First-principles data

- bare NiSi(010), in the setting Pnma, whose b is the shortest axis, surface Ni atom (bonded to 4 Si, and to C of the adsorbate; level with the adsorbate-free surface's top heavy atom) beside reacted acetic acid (split into C2H3O (on Ni and Si) and OH (on Si)), coverage 0.89 per nm²: RPBE ΔSCF on r2SCAN+rVV10 geometries (remark: its lab check passed, but had no case like this; the thin slab distorts; the surface is metastable, as it has a lower form; other products may be lower) binding energy offset of the nickel 2p3/2 photoemission peak from the substrate's own peak -0.76 eV